First-principles data

Rb₂InHCl₆ (space group #8) / r²SCAN+rVV10 / shortest H–Cl bond length: 1.30 Å / shortest In–Cl bond length: 2.42 Å / shortest Rb–Cl bond length: 3.33 Å
Cu₂NiSi (space group #123) / r2SCAN meta-GGA / Vzz(Cu): -4.41 ×10²¹ V/m² / asymmetry parameter η of the Cu EFG tensor: 0.32 / magnitude of the Cu quadrupole coupling constant: 23.4 MHz / max. NQR freq. (Cu): 11.9 MHz / Vzz(Ni): -5.54 ×10²¹ V/m² / asymmetry parameter η of the Ni EFG tensor: 0.00